According to transition-state theory on r2SCAN+rVV10 (no better than guessing on published processes), the initial uptake of HfCl4 after the inhibitor aniline (100 Pa; a layer with a one-molecule gap in each cell wherever it stays) on wurtzite CoO(0001) with 5.7 bridging OH per nm² (a model of cobalt's native oxide) versus amorphous SiO2 with 4.1 OH per nm² (precursor at 10 Pa) (remark: this method missed its lab check on sticking probabilities; first steps on ideal surfaces, not a film's selectivity; one patch of a glass that a learned potential made; the slab has a lower form; this approach missed its lab check on selectivity; uptake on oxidised Co may be too high) has an orders of magnitude in uptake-rate ratio, oxidized Co over SiO2, at 150 °C of 0.0 and an orders of magnitude in uptake-rate ratio, oxidized Co over SiO2, at 250 °C of 0.0.